Simulation summary

ScAgS2 (R-3m) was studied in PBEsol, where its hole mass (harmonic mean over directions) equals 0.430 m_e, its elastic constant C11 equals 80.94 GPa, its elastic constant C12 equals 31.20 GPa, its elastic constant C13 equals 52.30 GPa and its elastic constant C33 equals 228.2 GPa.
Within LDA, ScGaAl (Pmma) (remark: doubtful: it includes the strain energy of another functional's geometry) is found to have an energy of formation of -0.56 eV/atom.
NiSn2 (I4/mcm, #140) was studied in PBEsol+DMFT, where its largest lasting moment of a d shell in the paramagnet equals 0.032 μB, its largest instantaneous moment of a d shell equals 0.949 μB and its mass enhancement of the quasiparticles equals 1.150.
Within PBEsol, Ru5Ir (P-62m, #189) is found to have a bulk modulus of 356 GPa.
Within r2SCAN, Ir2Ag5 (C2/m, #12) is found to have a lowest optical phonon at the zone centre (negative if imaginary) of 70.73 cm⁻¹.
AgScPbO4 (I-4) was studied in HSE06, where its density equals 5.288 g/cm³, its mean distance to the nearest neighbour equals 2.047 Å, its lattice constant a equals 5.227 Å, its lattice constant c equals 9.749 Å and its mean distance from the Pb site to its 4 nearest neighbours equals 2.043 Å.
ordered Ga0.25Al0.75P0.75Sb0.25 (Amm2, #38) was studied in HSE06, where its mean electron mass equals 0.30 m_e.
WRuIr2 (Ama2, #40) was studied in PBEsol, where its lowest optical phonon at the zone centre (negative if imaginary) equals 110.1 cm⁻¹, its electron-phonon coupling constant λ equals 0.255 and its electrons' mean free path at 300 K equals 13.37 nm.